Y₄PoTe₃ in Pm-3m, No. 221 by PET-MAD-S 1.6 (machine-learned potential) (remark: doubtful: the cell and its end members may not have kept one structure) => energy of mixing from YPo and YTe in the Fm-3m structure 9.364 meV/atom